TiZr2C2 (Immm), +3% biaxial strain in the (001) plane / PET-OMat-S (machine-learned potential) / V/N: 15.1 Å³/atom
InB5N3P3 (Cm) / PET-OMAD-S (machine-learned potential) / G_Hill: 79.12 GPa / VRH-averaged elastic modulus E: 196.9 GPa / Poisson's ratio (Voigt–Reuss–Hill average): 0.244 / polycrystalline longitudinal elastic wave velocity v_l: 7.906 km/s / transverse elastic wave velocity in the polycrystal: 4.598 km/s / Debye temperature derived from elastic moduli: 678.2 K
bismuth aluminum oxide BiAlO3 (R-3c) / PBEsol / V/N: 10.7 Å³/atom
iron manganese selenide FeMnSe3 (Cmc2_1) / SevenNet-l3i5 (machine-learned potential) / V/N: 16.6 Å³/atom